## baddeleyite-type hafnium(IV) oxide, Ta–La complex (Ta_Hf–La_Hf), charge -1, spin 1/2, about C1 symmetry, nucleus: O with 3 Hf at 2.07 to 2.34 Å, 1 Ta at 2.25 Å and 1 O at 2.38 Å, 2.25 Å from the atom with the most spin
DD-PBE0 on HSE06 geometries results
isotropic ¹⁷O hyperfine coupling a: 0.11 MHz
axial ¹⁷O hyperfine coupling b (A∥ = a + 2b): -3.53 MHz
net spin on the atom (in its Voronoi cell): 0.037 electrons